With PBEsol, we obtain for an ultrathin sheet of In2AlGaSe4 an average nearest-neighbor distance of 2.546 Å, a geometric thickness (center to center of the outermost atoms) of 3.440 Å, a lattice parameter a of 3.869 Å, a cell parameter along the b axis of 10.50 Å, a mean interatomic distance between gallium and its 4 nearest neighbouring atoms of 2.532 Å and a mean interatomic distance between aluminum and its 4 nearest neighbouring atoms of 2.507 Å.
With PET-OMat-S (machine-learned potential), we obtain for neutral Al on the Si site (Al_{Si}) in SrAlSi (space group No. 187) (24-atom supercell, referenced to the pure elements) an E_form of 0.5 eV.
With EAM (force field), we obtain for TiMoAl4 (space group No. 12) (remark: doubtful: it relaxed to a cell whose proportions differ from the given one's by over 8%) a G_VRH of 19.48 GPa and a Young's modulus E in the Hill approximation of 52.41 GPa.
In experiments on SnO (P4/nmm), the ionisation energy is 4.65 eV (film, p-type, measured in air, photoelectron spectroscopy in air). Calculations on an ultrathin sheet of romarchite (SnO) (3L) with PBE+D3(BJ) yield an E_vac − E_VBM of 4.3 eV.
Calculations on substitutional H on the O site (H_{O}) (site 3 of 3) in Ba3Ti2O7 (space group No. 42) (1 out of 14) with r²SCAN (remark: doubtful: the moment doesn't fit the electron count, so bands are partly filled on this k-mesh) yield a total magnetization of the cell of 0.749 μB and a largest on-site spin moment of 0.206 μB.
With PBE+D3(BJ), we obtain for the BeF2(10-11) surface (space group No. 180) (6.6 Å slab) an E_vac − E_VBM of 9.3 eV.
With r²SCAN, we obtain for an ultrathin sheet of 2H-TaS2 (1L) (remark: doubtful: it includes the strain energy of another functional's geometry) a formation energy per atom of -1.2 eV atom⁻¹.
With LDA, we obtain for a neutral O vacancy (site 4 of 5) in CdZn4O5 (space group Cm) (30-atom cell) a calculated largest gap near EF of 0.740 eV and a calculated E_LUMO − E_HOMO of 0.740 eV.
With PBEsol, we obtain for substitutional S on the N site (S_{N}) (next to 1 Ge and 2 Si) in GeSi5N8 (space group No. 82) (1 out of 16) a lattice parameter a of 6.564 Å, a lattice constant c of 6.723 Å, an average of the 3 shortest interatomic distances from the doping site of 2.198 Å and a relative variation of the volume per atom of 4.699 %.
Calculations on L10 PtNi (space group P4/mmm) with SevenNet-0 (machine-learned potential) yield a mean atomic volume of 13 Å³ per atom.
Experimentally, bulk Cu (phase not stated) has a band gap of 0 eV (a metal, no gap). Calculations on the (0001) surface of 4H-Cu (space group P63/mmc) (4.1 Å film) with PW91 yield a calculated bandgap energy of 0.0 eV.
With PBE, we obtain for a slab cut parallel to the (001) plane of Mo (thickness ≈ 8 Å) a workfunction of 4.0 eV.
Calculations on the NiCuAl3(11-20) surface (space group No. 164) (6.1 Å slab) with LDA (remark: doubtful: it includes the strain energy of another functional's geometry) yield a surface energy of 1.7 J/m^2.
Calculations on the TiNbSi4(110) surface (space group No. 22) (8.4 Å slab) with r²SCAN+rVV10 (remark: doubtful: it includes the strain energy of another functional's geometry) yield a surface energy of 2.7 J/m^2.
With LDA (VWN), we obtain for a slab cut parallel to the (001) plane of AlN (≈10 Å thick, Al → B substitution at the outermost Al sites) a DOS within ~0.2 eV of EF of 0.103 states/eV per atom.
Calculations on CoPtNi (space group No. 156) with SevenNet-l3i5 (machine-learned potential) yield a c44 of 62.63 GPa, a VRH Poisson's ratio of 0.335, a longitudinal sound speed in the polycrystalline material of 4.397 km/s, an aggregate shear-wave velocity VS of 2.193 km/s and an elastic-constant Debye temperature TD of 311.2 K.
In experiments on InSe (R3m), a = 4 Å (rhombohedral, X-ray diffraction) and the density is 5.53 g/cm³ (rhombohedral). With PBE+D3(BJ), we obtain for γ-InSe a lattice parameter a of 4.033 Å, a lattice constant c of 24.86 Å, a density of 5.512 g/cm3, an average nearest-neighbor distance of 2.659 Å and an average interlayer spacing of 8.288 Å.
With r²SCAN, we obtain for the rutile-type CaBr2(001) surface (8.8 Å slab) an average nearest-neighbor distance of 2.798 Å, a z_max − z_min of the slab's atomic positions of 6.833 Å and a shortest nearest-neighbor distance of 2.771 Å.
Calculations on TiPtSe4 (space group P-3m1) with MS2 (remark: doubtful: it includes the strain energy of another functional's geometry) yield a formation energy per atom of -0.8 eV atom⁻¹.
Calculations on substitutional Sb on the Bi site (Sb_{Bi}) in CsBi2 (space group No. 227) (doped with 6.25% antimony) with PBE (remark: doubtful: differences from other cells or methods may come from unequal k-meshes, smearings or other settings) yield a DOS within ~0.4 eV of EF of 0.377 states/eV per atom.
With r²SCAN, we obtain for substitutional Si on the Al site (Si_{Al}) in RuCuAl2 (space group No. 123) (1 out of 16) (remark: doubtful: it includes the strain energy of another functional's geometry) a substitutional energy of 0.5 eV.
With PBEsol, we obtain for AlGa3P2As2 (space group No. 6) a mean atomic volume of 21 Å³ per atom.
With PBEsol, we obtain for an ultrathin sheet of Mo2S3Te a conduction-band effective mass of 0.76 mₑ.
Calculations on an ultrathin sheet of 4H-SnSe2 (space group No. 186) (5L) with LDA (remark: doubtful) yield an E_vac − E_VBM of 6.0 eV.